net reaction IrF6(g) + 3H2(g) = Ir(s) + 6HF(g) / optB88-vdW//rev-vdW-DF2 (remark: this method missed its lab check, putting depositions too far uphill) / ΔE_el for the reaction: -5.59 eV / ΔG at 200 °C with each gas at 1 bar: -6.80 eV / ΔG at 300 °C with each gas at 1 bar: -7.13 eV / ΔG at 400 °C with each gas at 1 bar: -7.45 eV
SiO2 on Si(001) under 1.5% biaxial tension, Si atom (bonded to 4 Si at 2.36 to 2.37 Å; 8.7 Å into the Si from the interface) in a stack / r2SCAN ΔSCF on HSE06 geometries (remark: atoms' shifts narrowly missed their lab check; one small model of the interface; the frozen core made Si's shifts 12% too large in test molecules) / E_B − ⟨E_B⟩ for Si 2p (average taken inside the Si layer): -0.01 eV
a-InGaZnO4 obtained at a quenching rate of 3 K ps⁻¹, O atom (bonded to 1 In, 1 Ga and 1 Zn; 3.63 Å from the defect) at an O vacancy holding one H (charge +1; as H on metal; the missing O was bonded to 1 In, 1 Ga and 1 Zn; nearest metals In at 1.7 Å, Ga at 2.1 Å, Zn at 2.2 Å, Zn at 2.8 Å and Ga at 3.0 Å) / r²SCAN (remark: not checked against measurements; a learned potential made the glass; without the cell's charged background, about 0.2 eV higher per unit of positive charge; with the core hole its sign may differ) / initial-state contribution to the O 1s binding energy shift from the average over O atoms in the defect-free film: 0.09 eV / initial-state contribution to the O 1s binding energy shift, referenced to the same atom with no defect present: -0.18 eV
an isolated pair of neutral He and Ge atoms, lowest electronic state found, spin-unrestricted / scalar-relativistic r2SCAN / twice the total spin projection (2S_z) at 0.07 Å: 2 / twice the total spin projection (2S_z) at 0.1 Å: 2 / twice the total spin projection (2S_z) at 0.125 Å: 2 / twice the total spin projection (2S_z) at 0.15 Å: 2 / twice the total spin projection (2S_z) at 0.2 Å: 2 / twice the total spin projection (2S_z) at 0.25 Å: 2
free-standing single layer of 2H-WTe2 with one W atom removed / HSE06 (remark: the spin is unsure; such sites, shapes and spins missed their lab check) / M_tot (spin only, q = +1): 3 μ_B / M_tot (spin only, q = -2): 4 μ_B
NH2-functionalized (101) face of α-cristobalite SiO2 (4.9 groups/nm²), band of the antisymmetric Hf-Cl stretch of Cl bonded to Hf (one mode per cell) at the reacting site after the step N-H* + HfCl4 → N-HfCl3* + HCl, 1.6 nm² cell / rev-vdW-DF2 (remark: not checked against measurements; one of several forms of this termination; the product may have lower forms; less sure, as it couples to atoms that were held) / per-cell infrared absorption intensity for light polarized normal to the surface: 14 km/mol
Si3Ge (P-4m2) doped with gallium to 2.5×10²⁰ cm⁻³ (2.08% of the germanium sites), ordered alloy, periodic array of neutral dopants, at the undoped r2SCAN lattice / r²SCAN (remark: the same calculation in HSE06 missed its lab check) / SOC-induced change in optical effective mass (undoped host, rigid bands, same hole concentration): 11 %
AlN (wurtzite), Ca content 16.7% and Ti content 16.7% of cation sites, (0001) film at 0% biaxial strain, one quasi-random Al32Ca8Ti8N48 cell / r²SCAN (remark: not checked against measurements) / basal-plane static dielectric constant at fixed strain: 10.20 / ε_zz (static, z ∥ c) at constant strain: 12.95
gas-phase ion-pair process e⁻ + AlCl(OH) → AlCl⁺ + OH⁻ + e⁻ / CCSD(T)//ωB97X-D3(BJ) (remark: not checked against measurements) / thermochemical onset at 0 K: 10.87 eV
CoCl2(10-14), reaction Co(NH3)* + 2 Cl* → Co vacancy + CoCl2(NH3)(g) at a top Co atom (originally bonded to 5 Cl), 1.49 nm² cell / rev-vdW-DF2//r2SCAN+rVV10 (remark: not checked against measurements) / energy to desorb the etch product: 2.01 eV
bare RuAl(110) surface, O atom (in O3Ru; bonded to Ru, and to 2 Al and Ru of the surface) of reacted RuO4 (split into O2Ru (on Al and Ru) and 2 × O (on Al and Ru)), coverage 1.00 per nm² / RPBE ΔSCF on r2SCAN+rVV10 geometries (remark: not checked against measurements; other products may be lower) / O 1s binding energy shift relative to O bonded to Ru in gas-phase RuO4 (work function of the adsorbate-free surface added): -4.64 eV
a-WO3 surface (4.1 OH nm⁻²) representing the native oxide of tungsten, reaction C2H5O* → C2H4 + O* + H* at a full inhibitor layer of ethanol (bound by EtOH + OH* → C2H5O* + H2O; 3.4 per nm²), 1.46 nm² cell / r2SCAN+rVV10 (remark: may be too low, as electrons probably enter the slab's coarsely sampled conduction band; one patch of a glass that a learned potential made) / partial charge of the reacting H atom at the transition state from Bader analysis: 0.41 e
layered hexagonal AlN co-doped with 8.33 cat% Ca and 8.33 cat% Si, held flat, clamped to the wurtzite phase's (0001) plane at +2% biaxial strain, one quasi-random Al40Ca4Si4N48 cell / r2SCAN+rVV10 / effective coordination number around Al: 3.8 / mean bond distance of Al to its bonded neighbours: 1.873 Å / effective coordination number around Ca: 4.6 / mean bond distance of Ca to its bonded neighbours: 2.151 Å / effective coordination number around Si: 4.1 / mean bond distance of Si to its bonded neighbours: 1.805 Å
reactant complex of the gas-phase reaction MoO2Br2 + cyclo[NHSiH2NHSiH2] → MoO(cyclo[NSiH2NHSiH2])(OH)Br2, singlet; second reactant: a molecular model of a silazane ring of two Si; surface modeled: silicon nitride / PBE0-D3(BJ)//ωB97X-D3(BJ) (remark: not checked against measurements; a structure keeps a stray imaginary mode) / enthalpy minus the summed enthalpies of the isolated reactants, all at 298 K: -55.7 kJ/mol
cubic CoSi2 (space group No. 225), free-standing (110) nanofilm (thickness 0.75 nm), 4 atomic layers, with 5 N atoms/nm² adsorbed in an ordered layer on the top face, 300 K, current along [1-10] / RPBE on rescaled r2SCAN geometries (remark: not checked against measurements) / width-normalized ballistic conductance: 5.01 G₀/nm / ballistic conductance per unit cross-sectional area: 0.510 ×10¹⁵ S/m² / (G_bal/A)/(G_bal/A)_bulk: 0.651 / electrical conductivity normalized to the bulk value for the same constant relaxation time: 0.434 / ballistic conductance relative to the clean film along the same crystal direction: 0.699
clean germanium (001) surface with a 2×1 reconstruction, reaction PH3(g) → PH2* + H* (dissociative adsorption; PH2 goes to the Si atom and H to the Ge atom) at the two atoms of one dimer (bare Ge and bare Si), 2.56 nm² cell / r2SCAN+rVV10 (remark: not checked against measurements) / E_ads of the unreacted molecule (negative = bound): -1.24 eV / reaction energy relative to the separated reactants: -1.87 eV
hexagonal Ru (space group No. 194), substitutional cadmium dopant / PBEsol + defect scattering theory / orientationally averaged specific residual resistivity (dilute limit): 6.41 μΩ cm per at.%
nucleophilic cleavage of the Si–Cl bond in Si(SiH3)3–Cl (a cluster model for Si following a halogen etch) by the F⁻ anion in aqueous media, 1 further explicit water, etchant at 1 mol/L, associative path / LC-ωPBE-D3(BJ)/SMD//B3LYP-D4 (remark: this method missed its lab check; rough, as its top isn't a saddle; with so few waters the separated reactants lie too high, so the etchant seems too reactive) / activation free energy at 25 °C (largest rise from the reactants or any earlier minimum): 40.6 kJ/mol / decadic logarithm of the Eyring–Polanyi rate per bond in s⁻¹ at 25 °C with etchant at 1 mol dm⁻³: 5.7
TiCpCl3 adsorbed on Si-terminated TiSi(210) (axes b < c < a) / rev-vdW-DF2 / ΔE_ZPE,ads: 0.01 eV / q_ads (Bader): -0.72 e / work-function difference between the surface with and without the adsorbate, one adsorbate per 0.97 nm²: -0.30 eV / upper end of the adsorbate's harmonic vibrational spectrum: 3166 cm^-1
an extra Cu atom in borosilicate glass with four B to 15 Si, mean over cells' lowest sites / r2SCAN+rVV10 on r2SCAN geometries (remark: not checked against measurements; the glass is a bond-switching model) / charge-state transition level (+1/+2) referenced to the VBM: 0.04 eV / charge-state transition level (−1/+1) referenced to the VBM: 4.54 eV
the aqueous cleavage of the B-O bond of BF2-OSi(OH)3 (a cluster model of borosilicate glass) by HF, 3 further explicit waters, etchant at 1 mol/L, associative path / LC-ωPBE-D3(BJ)/SMD//B3LYP-D4 (remark: this method missed its lab check; in ωB97M-V/SMD it lies below a neighboring minimum, so is no barrier from that side) / ΔG_TS1 referenced to the separate reactants (B–F bond making and H transfer, T = 25 °C): 14.9 kJ/mol
gas-phase reaction e + GeF3Cl → GeF3 + Cl⁺ + 2e / r2SCAN-D4//ωB97X-D3(BJ) (remark: not checked against measurements) / thermochemical onset at 0 K: 16.95 eV
the gas-phase addition MoO2I2 + H2 → MoH(O)(OH)I2 / ωB97M-V//ωB97X-D3(BJ) (remark: not checked against measurements) / enthalpy of reaction at 298 K: 20.6 kJ/mol / ΔG_r at 1 bar and 100 °C: 60.9 kJ/mol / ΔG_r at 1 bar and 200 °C: 72.4 kJ/mol / ΔG_r at 1 bar and 300 °C: 84.0 kJ/mol / ΔG_r at 1 bar and 400 °C: 95.7 kJ/mol
pseudomorphic Zr overlayer on TiN(111) with a complete O layer occupying the next N lattice sites / RPBE (remark: the same calculation in r2SCAN+rVV10 missed its lab check on wetting; an idealized termination) / incremental formation energy per atom of layer 1 vs. unstrained bulk metal (negative values indicate wetting): 0.73 eV / energy per atom to add ML 2, referenced to strain-free bulk metal: -0.08 eV / energy per atom to add ML 3, referenced to strain-free bulk metal: 0.16 eV / Δγ for the first monolayer, bulk-metal reference: 1.52 J m⁻² / binding energy per atom of the first monolayer relative to free atoms (positive = bound): 4.92 eV
an isolated pair of neutral Li and Bi atoms, lowest electronic state found, relative to the separate atoms / scalar-relativistic MP2 (remark: not checked against measurements; lacks spin-orbit coupling, which matters here) / interaction potential at an internuclear distance of 2.2 Å: -0.605 eV / interaction potential at an internuclear distance of 2.4 Å: -1.080 eV
an isolated pair of neutral N and Br atoms, lowest electronic state found, the interaction energy over the bare nuclei's repulsion / scalar-relativistic r2SCAN (remark: not checked against measurements) / screening function φ(0.125 Å): 0.407 / screening function φ(0.15 Å): 0.352 / screening function φ(0.2 Å): 0.269 / screening function φ(0.25 Å): 0.216 / screening function φ(0.3 Å): 0.176 / screening function φ(0.35 Å): 0.140
cubic InP (space group No. 216), cleavage along a (110) plane decorated with H interstitials, 8.11 H per nm² or 2 per primitive cell of the plane, neutral cell, cut between atomic planes 2.09 Å apart, with In and P outermost on both sides / r2SCAN+rVV10 on r2SCAN geometries (remark: not checked against measurements; the guests' form in the crystal is probably only metastable) / E_seg per H atom (bulk → relaxed cleavage surface, negative values weaken cohesion): -0.69 eV / relative change in relaxed cleavage energy compared with the pristine crystal: -53.4 % / energy per unit cross-sectional area to cleave into two relaxed surfaces: 0.783 J m⁻²
fluorinated alpha-Al2O3(0001), 15.3 F/nm², ligand transfer F* + SiHCl(CH3)2 → H* + SiFCl(CH3)2, which hands H to a top Al atom (originally bonded to 3 O and 3 F), 1.37 nm² cell / transition-state theory on HSE06-D3(BJ)//r2SCAN+rVV10 (remark: r2SCAN+rVV10 missed its lab check on barriers) / log10 k_ads→TS (s⁻¹) at 150 °C, adsorbed state as reactant: -22.7 / log10 k_ads→TS (s⁻¹) at 250 °C, adsorbed state as reactant: -15.9 / log10 k_ads→TS (s⁻¹) at 350 °C, adsorbed state as reactant: -11.3
Ta (space group Im-3m), B on Ta's site / GGA-PBEsol (remark: not checked against measurements) / formation energy relative to the most stable B site: 1.72 eV
the reaction C2H4* + O* → CH2CH* + OH* on Rh(111) / harmonic transition-state theory on r2SCAN+rVV10//rev-vdW-DF2 (remark: the same calculation in rev-vdW-DF2 missed its lab check on barriers; the slab's lower magnetic state isn't used) / lg(k_f/s⁻¹) at 200 °C, site-normalised, unit coverages: -0.6 / lg(k_f/s⁻¹) at 300 °C, site-normalised, unit coverages: 1.7 / lg(k_f/s⁻¹) at 400 °C, site-normalised, unit coverages: 3.3 / log10 of the reverse rate constant in s⁻¹ at 300 °C, per site at unit coverages: 2.4
glassy Al3O3N, reaction Al-N + H2O → Al-OH + H-N of one molecule with one Al-N bond, at the bond with the lowest transition state found / rev-vdW-DF2 on r2SCAN+rVV10 geometries (remark: barely checked against measurements; a learned potential made the glass; probably about 0.2 eV too low, to judge by coupled cluster on molecules; the search is unsure in glasses with a metal; the molecule may have easier ways to react) / activation energy relative to the molecule's lowest-energy state next to the bond: 0.48 eV
second intermediate in the aqueous cleavage of the Hf-O bond of Hf(OH)3-OTi(OH)3 (a cluster model of doped or mixed HfO2) by HF with H3O⁺, 3 further explicit waters, etchant at 1 mol/L, its parts already together, a path on which the metal first binds the new group; at this point: with the bond whole and a new group other than water on the metal / B3LYP-D4/C-PCM / Hf-O bond distance (bond to the leaving group): 2.204 Å / d(Hf–F) of the new bond: 1.971 Å / angle between the newly formed bond and the leaving-group bond: 89 °